{"formula": "Bi₄MgS₇", "sg": "P3̄m1", "xc": "r2SCAN+rVV10", "shear modulus [GPa]": 22, "Young's modulus [GPa]": 56}
{"formula": "CuZn₁₄Ga₄Al₅V₈N₃₂", "sg": "P1", "xc": "r²SCAN", "shear modulus [GPa]": 80, "Young's modulus [GPa]": 208}
{"formula": "Sc5Ta2C6Br", "sg": "R-3m", "xc": "r²SCAN", "shear modulus [GPa]": 116, "Young's modulus [GPa]": 282}
{"formula": "ErIr3B", "sg": "Pm-3m", "xc": "r²SCAN", "shear modulus [GPa]": 120, "Young's modulus [GPa]": 310}
{"formula": "TaW3Mo16N10", "sg": "Imm2", "xc": "r²SCAN", "shear modulus [GPa]": 97, "Young's modulus [GPa]": 263}
{"formula": "lithium tellurate", "sg": "P2₁/c", "xc": "r2SCAN+rVV10", "shear modulus [GPa]": 78, "Young's modulus [GPa]": 187}
{"formula": "erbium dichloride", "sg": "F4̄3m", "xc": "r2SCAN+D4", "shear modulus [GPa]": 16, "Young's modulus [GPa]": 40}
{"formula": "ScWRu₂", "sg": "Fm3̄m", "xc": "r²SCAN", "shear modulus [GPa]": 84, "Young's modulus [GPa]": 225}
{"formula": "Bi9Te13", "sg": "Cm", "xc": "r2SCAN+rVV10", "shear modulus [GPa]": 7, "Young's modulus [GPa]": 17}
{"formula": "stishovite (silica)", "sg": "P4₂/mnm", "xc": "r²SCAN", "shear modulus [GPa]": 226, "Young's modulus [GPa]": 547, "expt.": "shear modulus = 220 GPa (stishovite), Young's modulus = 536.2 GPa (stishovite)"}
{"formula": "Co4B6O13", "sg": "I-43m", "xc": "r2SCAN+U", "shear modulus [GPa]": 94, "Young's modulus [GPa]": 243}
{"formula": "Li₅IrPd₄In₆", "sg": "F4̄3m", "xc": "r2SCAN+rVV10", "shear modulus [GPa]": 32, "Young's modulus [GPa]": 87}
{"formula": "silver", "sg": "Amm2", "xc": "r2SCAN+rVV10", "shear modulus [GPa]": 24, "Young's modulus [GPa]": 64, "expt.": "Ag (Fm-3m): shear modulus = 30.3 GPa (293 K, isotropic aggregate); Ag (fcc, Fm-3m): Young's modulus = 75.8 GPa (average)"}
{"formula": "CdBe₃Te₄", "sg": "I4̄2m", "xc": "r2SCAN+rVV10", "shear modulus [GPa]": 31, "Young's modulus [GPa]": 78}
{"formula": "CsSc₃O₅", "sg": "Pnma", "xc": "r²SCAN", "shear modulus [GPa]": 49, "Young's modulus [GPa]": 126}
{"formula": "CsTh₅Rh₁₆Ge₁₀As₄", "sg": "P4/mmm", "xc": "r²SCAN", "shear modulus [GPa]": 61, "Young's modulus [GPa]": 155}
{"formula": "Na₂ZnGeO₄", "sg": "Pna2₁", "xc": "r²SCAN", "shear modulus [GPa]": 25, "Young's modulus [GPa]": 68}
{"formula": "Zr₃Si", "sg": "P4₂/n", "xc": "r²SCAN", "shear modulus [GPa]": 59, "Young's modulus [GPa]": 151}
{"formula": "Ga₂SeS", "sg": "P3̄m1", "xc": "r2SCAN+rVV10", "shear modulus [GPa]": 21, "Young's modulus [GPa]": 53}
{"formula": "LiBa₂HgPSF₂", "sg": "P222₁", "xc": "r²SCAN", "shear modulus [GPa]": 25, "Young's modulus [GPa]": 65}
{"formula": "osmium trichloride", "sg": "P6₃/mcm", "xc": "r2SCAN+D3", "shear modulus [GPa]": 10, "Young's modulus [GPa]": 27}
{"formula": "NaHf₂TaN₄", "sg": "R3̄m", "xc": "r²SCAN", "shear modulus [GPa]": 107, "Young's modulus [GPa]": 266}
{"formula": "La₂NiCu₂", "sg": "Cmcm", "xc": "r²SCAN", "shear modulus [GPa]": 14, "Young's modulus [GPa]": 39}
{"formula": "MgIrSn", "sg": "F4̄3m", "xc": "r²SCAN", "shear modulus [GPa]": 37, "Young's modulus [GPa]": 101}